With r2SCAN+rVV10, we obtain for the reaction SiH2Cl* → SiHCl* + H* (decomposition of an adsorbed fragment; the group's H moves to a surface Si atom that is bonded to its site, and its Si atom bonds to a surface Si atom that is bonded to its site) at neighbouring atoms of two dimers in one row (Si-SiH2Cl and Si-Cl) on otherwise adsorbate-free Si(001)-(2×1) (2.36 nm² cell) (remark: a bare dimer is flat rather than buckled in some state) a ZPVE correction to the activation barrier of -0.04 eV and a ΔE_ZPE of the reaction of -0.01 eV.